Crystal; Space group; Method; Average volume per atom [Å³ per atom]
AuGaTiS4; C2/m; r²SCAN+rVV10; 21.4
PtSiSb2; Cmc21; r²SCAN+rVV10; 22.0
Y2ScN3; Pnma; r2SCAN; 13.7
MoB2O6; Cm; r2SCAN; 12.8
Hg2AuInTe4; I-42m; r²SCAN+rVV10; 33.8
Mg3Fe13V8O32; C2/m; r²SCANh; 10.4
K2ReCl2F4; Cmc2_1; r2SCAN; 22.2
PtGaAlO5; Pnnm; r2SCAN; 12.3